cubic potassium ruthenium hydride (K2RuH6) (Fm-3m) / r²SCAN+rVV10 (remark: the magnetic order is undecided) / net moment: 0.0 μB/atom
orthorhombic neodymium thorium ruthenium oxide (Nd7ThRu8O24) (Pmm2) / DFT-r2SCAN (remark: 4f moments left out; the magnetic order is undecided) / net moment: 0.1 μB/atom
RuIrGa2 (P4/mmm) / DFT-r2SCAN / density: 13.20 g/cm³ / energy above competing phases: 17 meV/atom / cohesive energy: 5.20 eV/atom / states at Fermi level: 0.26 per eV per atom
Ca2SiO4 (Pna21) / DFT-r2SCAN / net moment: 0.0 μB/atom
triclinic sodium scandium niobium oxide (Na26ScNb7O32) (P1) / DFT-HSE06 / theoretical band gap: 4.5 eV
beta1-NiZn (P4/mmm) / DFT-r2SCAN / shear modulus: 70 GPa / Young's modulus: 186 GPa
tetragonal lanthanum palladium gold silicide (LaPd4AuSi) (P4/mmm) / DFT-r2SCAN / energy of formation: -0.7 eV/atom
orthorhombic nickel iridium platinum boride (Ni3IrPt6B) (Cmcm), (001) face, slab: large / DFT-r2SCAN / adsorption energy of H2O by r2SCAN: -0.80 eV